DFT results

| crystal | system | theory | remark | result |
|---|---|---|---|---|
| α-cristobalite SiO2(101) with 4.9 NH2 per nm² | reaction N-H* + SiH3(NiPr2) → N-SiH3* + HNiPr2 (first ligand exchange), 1.63 nm² cell | RPBE//r2SCAN+rVV10 | not checked against measurements; the surface is metastable, as it has a lower form | E(pre-reaction complex) − E(surface) − E(gas-phase reactant) 0.49 eV; final-state energy with the by-product desorbed, referenced to the isolated reactants -0.30 eV; reaction energy from isolated reactants to adsorbed products (before desorption) 0.31 eV; desorption energy of the gas-phase product -0.61 eV |
| beta-Si3N4 | Ir-for-Si substitution (IrSi) | DD-RSH-CAM | - | shortest Ir–N bond length, q = +2 1.81 Å; off-centre displacement of the Ir atom at charge +2 0.19 Å; shortest Ir–N bond length, q = +1 1.81 Å; off-centre displacement of the Ir atom at charge +1 0.27 Å; shortest Ir–N bond length, q = 0 1.85 Å; off-centre displacement of the Ir atom at charge 0 0.35 Å |